Simulation summary

CaZrNi10 (Pmmm) | DFT (r2SCAN) | mean Bader atomic volume of calcium 12.2 Å³ | mean Bader atomic volume of zirconium 13.5 Å³ | mean Bader atomic volume of nickel 12.9 Å³
Y2NiCu4Ga3 (#115) | DFT (r2SCAN) | mean Bader atomic volume of yttrium 15.6 Å³ | mean Bader atomic volume of nickel 15.6 Å³ | mean Bader atomic volume of copper 16.1 Å³ | mean Bader atomic volume of gallium 17.4 Å³